Within PBEsol, a (11-20)-oriented surface of rhombohedral In4GaAs2Sb3 [R3m] (6.7 Å thick layer) is found to have an ionization energy of 4.73 eV.

Within PBE+D3(BJ), an atomically thin sheet of hexagonal MoSTe [P63mc] (3 monolayers) is found to have a work function of 3.29 eV.

A neutral Ir-on-Co antisite defect in monoclinic IrCoGeSi [P21] (32-atom supercell) was studied in PBEsol, where its mean outward shift of the defect site's first shell of neighbours equals 0.048 Å and its largest shift of a host atom equals 0.099 Å.

A (010)-oriented surface of orthorhombic Zn2SiO4 [Pbam] (9.4 Å thick layer) was studied in PBE0, where its electron affinity equals 2.38 eV.

Within revPBE, orthorhombic Rh2Sn [Pnma] (remark: doubtful: it includes the strain energy of another functional's geometry) is found to have a formation energy of -0.23 eV per atom.

A Si dopant on an As site in rhombohedral GaAlAsSb [R3m] (1-in-7 replacement) was studied in WC (remark: doubtful: it includes the strain energy of another functional's geometry), where its substitution energy equals 1.34 eV.

Within PBE, a (11-20)-oriented surface of trigonal HgZnSeTe [P3m1] (8.6 Å thick layer) is found to have an electron affinity of 4.25 eV.

Within PET-MAD-S 1.6 (machine-learned potential), cubic Al3GaF12 [Im-3m] is found to have a shear modulus (Hill average) of 74.32 GPa, a Young's modulus (Hill average) of 187.1 GPa, a highest zone-centre vibration of the computed cell of 720.4 cm⁻¹, an energy of mixing from AlF3 and GaF3 in the Pm-3m structure of 6.049 meV/atom, a Poisson's ratio (Hill average) of 0.259 and a longitudinal speed of sound in a polycrystal of 8.374 km/s.

Within PBE+D3(BJ), an As dopant on a S site (next to 3 Ti) in trigonal HfTiS4 [P-3m1] (1-in-16 replacement) (remark: doubtful) is found to have a net spin moment of the cell of 0.253 μB and a largest spin moment on one atom of 0.052 μB.

A (010)-oriented surface of monoclinic MgCd2SeTe2 [Cm] (9.0 Å thick layer) was studied in r²SCAN, where its surface energy equals 0.32 J/m².

Within MACE-MPA-0 (machine-learned potential), a (110)-oriented surface of tetragonal Ru2PtNi [P4mm] (3.8 Å thick layer) is found to have a surface energy of 2.35 J/m².

The (11-20) surface of wurtzite AlAs [P63mc] (16.2 Å film) was studied in PBEsol, where its surface energy equals 0.74 J/m².

tetragonal RuIrO4 [P-421m] was studied in PBEsol, where its density of states within about 0.4 eV of the Fermi level equals 0.489 states/eV per atom.

Within PBEsol, rhombohedral SrHfNi2Bi2 [R3m] is found to have a formation energy of -0.45 eV per atom.

Within EAM (force field), Fe2PtPd [Cmmm] is found to have a bulk modulus of 194 GPa.

An atomically thin sheet of rhombohedral GeBi2Se2Te2 [R3m] (2 monolayers) was studied in rev-vdW-DF2 (remark: doubtful), where its work function equals 5.31 eV.

Within LAK, a neutral Te vacancy (site 6 of 8) in Ge2BiSb3Te8 [Pm] (28-atom cell, from the pure elements) (remark: doubtful: it includes the strain energy of another functional's geometry) is found to have a formation energy of 0.91 eV.

Within PBEsol, AlIn5WO12 [P1] is found to have an energy of mixing from Al6WO12 and In6WO12 in the R-3 structure of 16.92 meV/atom.

Within LDA, monoclinic In8Al2P6SbAs3 [Pm] is found to have a volume of 25.5 Å³ per atom.

An atomically thin sheet of rhombohedral Al2TeSe [R3m] (3 monolayers) was studied in vdW-DF-cx (remark: doubtful), where its electron affinity equals 3.94 eV.

Mn substituting for Mo in TaMo [Cmmm] (12.5% Mn) was studied in PBE, where its lattice constant a equals 3.220 Å, its lattice constant b equals 4.639 Å, its lattice constant c equals 4.441 Å, its mean distance from the doped site to its 8 nearest neighbours equals 2.762 Å and its change in volume per atom equals -1.608 %.

The (10-10) surface of w-BN [P63mc] (8.8 Å film) was studied in PBE0@PBE, where its calculated band gap equals 5.92 eV. Experimentally, bulk BN (hexagonal, P63/mmc) has a band gap of 6.4 eV (approximate).

Within PBEsol, a neutral Si-on-Ir antisite defect in cubic MgIr2Si [Fm-3m] (32-atom supercell) is found to have a density of states within about 0.4 eV of the Fermi level of 0.285 states/eV per atom.

The (100) surface of PtPdGe2 [Pmn21] (7.4 Å film) was studied in PBE, where its mean distance to the nearest neighbour equals 2.494 Å, its distance between the film's outermost nuclei equals 5.637 Å and its shortest distance between two atoms equals 2.457 Å.

The (10-10) surface of WAs [P63mc] (7.9 Å film) was studied in revPBE (remark: doubtful), where its density of states within about 0.4 eV of the Fermi level equals 0.830 states/eV per atom.

Within r²SCAN, a (010)-oriented surface of orthorhombic TaWMo [Amm2] (6.8 Å thick layer) (remark: doubtful) is found to have a density of states within about 0.2 eV of the Fermi level of 0.909 states/eV per atom.

Sr2TiNbO6 [I4/m] was studied in AM05, where its density of states within about 0.4 eV of the Fermi level equals 0.201 states/eV per atom.

rhombohedral TiBiRu2O6 [R3] was studied in r2SCAN+rVV10, where its density of states within about 0.4 eV of the Fermi level equals 0.419 states/eV per atom, its spin polarisation near the Fermi level equals -62.54 % and its largest spin moment on one atom equals 0.542 μB.

Cd substituting for Sb (site 3 of 3) in BiSb3SeTe5 [Cm] (1 in 9) was studied in r2SCAN+D3(BJ), where its lattice constant a equals 7.344 Å, its lattice constant b equals 4.261 Å, its lattice constant c equals 20.50 Å, its mean distance from the doped site to its 6 nearest neighbours equals 3.050 Å and its change in volume per atom equals -1.365 %.

Within HSE06, In substituting for Cd in zinc-blende CdTe [F-43m] (1 in 16) is found to have a largest spin moment on one atom of 0.099 μB.

A neutral O interstitial in Pb3S2Se [P-3m1] (36-atom cell, from the pure elements) was studied in r²SCAN (remark: doubtful: it includes the strain energy of another functional's geometry), where its formation energy equals -0.22 eV.

Within PBE, a (100)-oriented surface of orthorhombic TiPdSi2 [Pmn21] (7.8 Å thick layer) is found to have a work function of 4.29 eV.